## BiNbN<sub>2</sub>Cl<sub>2</sub> [Cmmm, no. 65]
SevenNet-l3i5 (machine-learned potential) results
Voigt–Reuss–Hill shear modulus: 39.37 GPa
E<sub>VRH</sub>: 104.5 GPa